{"compound": "Li2CdCl4", "space_group": "Fd-3m", "method": "r2SCAN+rVV10", "vertical energy gap from the conduction band edge to the next band up [eV]": 0.59, "minimum energy spacing between the highest and second-highest valence bands near the band edge [eV]": 0.00, "m_h* along the lightest direction [m₀]": 2.02, "largest principal effective mass of holes [m₀]": 2.02, "depth of the highest opposite-spin valence state below the valence band maximum [eV]": 0.00, "energy separation to the next band at the valence band maximum [eV]": 0.07}